Simulation summary

compound  symmetry  case  experimental value  theory  remark  average electron effective mass [mₑ]
tetragonal Y2AsPO8  I-4m2  -  -  DFT-PBEsol  -  0.64
trigonal Zn2SSe  P3m1  (0001) in-plane biaxial strain of -3.6%, no out-of-plane cell relaxation  -  DFT-PBEsol  -  0.15
triclinic AgHZnP2O7  P-1  -  -  DFT-PBE  -  0.48
hexagonal Ba2CsPBr2  P-6m2  -  -  RPBE  -  0.46
tetragonal Al3Ga2In2As7  I-4m2  keeping the In2Ga2Al3P7 lattice  -  DFT-r2SCAN  doubtful  0.32
15R-zinc sulfide  -  [11-20], [1-100] shear strain component = +4.5%  unstrained ZnS (hexagonal (C6v)): electron mass 0.28 m_e (single crystal)  mBJ  -  0.27
SnHf2S3Se3  -  free-standing 2D crystal, -3% in-plane biaxial strain  -  DFT-PBE  -  0.33
tetragonal AlNaTe2  I4/mcm  +4.5% [100] uniaxial strain  -  PBE+D4  -  0.28
trigonal WMoSSe3  P3m1  -3% [0001] uniaxial strain  -  GFN1-xTB (tight binding)  doubtful: it relaxed to a cell whose proportions differ from the given one's by over 8%  0.91
scheelite-type strontium tungstate  -  -  -  WC  -  2.67
trigonal InBAlN3  P3m1  -  -  DFT-PBEsol  -  0.27
15R-silicon carbide  -  -0.5% [0001] uniaxial strain  unstrained SiC (15R, R3m): electron mass 1 m_e  DFT-PBEsol  -  0.35
tetragonal Sn2LaKO6  I-42m  -  -  DFT-r2SCAN  -  0.33
Sn4S7Se  P3m1  -  -  DFT (LDA)  -  0.35
tetragonal Zn4CdTe5  I-4m2  -  -  DFT (LDA)  -  0.08
rhombohedral ZnSnS2  R3m  -  -  optB86b-vdW  -  0.43
monoclinic Sn4Pb2SSe5  Cm  -1% [001] uniaxial strain  -  DFT-PBE  doubtful: the gap is so narrow that the bands may be inverted  0.15
rhombohedral NaSbTe2  R-3m  +1.2% [0001] uniaxial strain  -  GLLB-SC  -  0.17
cubic SiC7  P-43m  -  -  GFN1-xTB (tight binding)  -  0.51
hexagonal tin dioxide (SnO2)  P6222  -  SnO2 (P42/mnm): electron mass 0.3 m_e (density-of-states)  WC  -  0.34
orthorhombic Al3PAs2  Imm2  -1.5% [010] uniaxial strain  -  DFT-PBE  -  0.33
wurtzite AlP  P63mc  on the lattice of GaP  -  GLLB-SC  -  0.33
trigonal lutetium fluoride (LuF3)  P-3c1  +2.4% [0001] uniaxial strain  -  DFT-PBEsol  doubtful  0.42
rhombohedral yttrium oxide (Y2O3)  R-3c  -2.4% isotropic strain within the (11-20) plane  -  DFT-r2SCAN  -  0.55
monoclinic Al2GaInN4  Cm  +2% isotropic strain within the (001) plane  -  DFT-PBEsol  -  0.18
monoclinic SiGe5N8  Cc  -2.4% isotropic strain within the (001) plane  -  DFT-r2SCAN  -  0.32
trigonal Sc2Ge2O5  P-3m1  -  -  r2SCAN+rVV10  -  0.60
orthorhombic Al3InSb4  Amm2  +2% [001] uniaxial strain  -  DFT-PBE  -  0.05
trigonal ZnCd3Se4  P3m1  -1.5% isotropic strain within the (0001) plane  -  DFT-PBEsol  -  0.06
Pb2AlTaO6  P4/mmm  -  -  DFT-PBE  doubtful  0.44
monoclinic lead diselenite (PbSe2O5)  P21/c  -1.5% [010] uniaxial strain  -  r2SCAN+rVV10  -  1.64
monoclinic SiGe3O8  C2  [010] axis strained by +2%, remaining dimensions unchanged  -  DFT-PBE  -  0.51